DFT results

r²SCAN gives BaCaSr2Zn2Bi4 (Cm) (-1.5% biaxial strain in the (001) plane) a strain energy of 2.954 meV atom⁻¹ and an average of the two in-plane principal stresses (tension taken as positive) of -0.888 GPa.

r²SCAN predicts that Pt₂Al (Pnma) (under biaxial strain of +2.4% in the (010) plane) (remark: doubtful) has a strain energy of 13.30 meV atom⁻¹.

PET-OMat-S+D3(BJ) (machine-learned potential) gives InGa₃Al₃As₇ (R3m) ((0001) plane strained biaxially by -2.25%, remaining dimensions unchanged) a strain energy of 12.95 meV atom⁻¹ and an average of the two in-plane principal stresses (tension taken as positive) of -4.067 GPa.

SevenNet-l3i5 (machine-learned potential) predicts that AlB2-type CrB₂ (+0.5% axial strain in the [0001] direction) has a strain energy of 0.189 meV atom⁻¹ and a σ (uniaxial, tension positive) of 1.568 GPa.

CHGNet 0.3.0 (machine-learned potential) predicts that NpPd₂Si₂ (I4/mmm) (under biaxial strain of +2.4% in the (110) plane) (remark: not the ground state) has a strain energy of 7.916 meV atom⁻¹ and an average of the two in-plane principal stresses (tension taken as positive) of 3.301 GPa.

PET-OMat-S (machine-learned potential) gives LiLuS₂ (R3̄m) (under biaxial strain of -4.5% in the (0001) plane) a strain energy of 38.64 meV atom⁻¹ and an average of the two in-plane principal stresses (tension taken as positive) of -7.536 GPa.

GFN1-xTB (tight binding) gives GeBi2Te4 (R-3m) (+2% biaxial strain in the (10-10) plane, other dimensions held) a strain energy of 6.362 meV atom⁻¹ and an average of the two in-plane principal stresses (tension taken as positive) of 1.542 GPa.

rVV10 predicts that SiH₃F (P2₁/c) (+2.25% shear, axes [001] and [010]) has a strain energy of 0.040 meV atom⁻¹ and a τ_shear of 0.043 GPa.